Compound  Space group  Case  Theory  Result
CsCl-type TmCd  Pm-3m  -  DFT-r2SCAN  DOS near EF (about ±0.2 eV) 3.908 states/eV per atom; average Fermi velocity 1.025 10⁵ m/s; spin polarization near the Fermi level -86.46 %; largest atomic spin magnetic moment 1.465 μB
WC-type NbN  P-6m2  +1.5% biaxial strain in the (0001) plane  DFT-PBEsol  DOS near EF (about ±0.2 eV) 0.130 states/eV per atom; energy difference ΔE with respect to the unstrained lattice 10.97 meV per atom; average in-plane normal stress (+ tensile, − compressive) 10.92 GPa
TiNbRu2  P4/mmm  (001)-plane biaxial strain: -1%  DFT-PBE  DOS near EF (about ±0.2 eV) 0.952 states/eV per atom; average Fermi velocity 3.327 10⁵ m/s; energy difference ΔE with respect to the unstrained lattice 1.673 meV per atom; average in-plane normal stress (+ tensile, − compressive) -1.655 GPa
PtNiGe2  Pmn21  +1% equibiaxial strain in (001), other strain components zero  DFT-r2SCAN  DOS near EF (about ±0.2 eV) 0.320 states/eV per atom; energy difference ΔE with respect to the unstrained lattice 2.973 meV per atom; average in-plane normal stress (+ tensile, − compressive) 3.350 GPa
AgLi  P4/mmm  -  RPBE  DOS near EF (about ±0.2 eV) 0.298 states/eV per atom; average Fermi velocity 9.728 10⁵ m/s
TiTa3Ru4  Cmmm  -  BLYP  DOS near EF (about ±0.2 eV) 0.988 states/eV per atom
CaTaB4C4  P4/m  -  MS2  DOS near EF (about ±0.2 eV) 0.145 states/eV per atom
ordered CuIn0.5Al1.5  Fmm2  -  DFT-PBE  DOS near EF (about ±0.2 eV) 0.349 states/eV per atom